DFT results

## Hf3Si3As2Te [C2/m]
DFT (r2SCAN) results
magnetization M: 0.0 μB/atom

## Na3Li(SO4)2 [P-1]
r2SCAN+rVV10 results
magnetization M: 0.0 μB/atom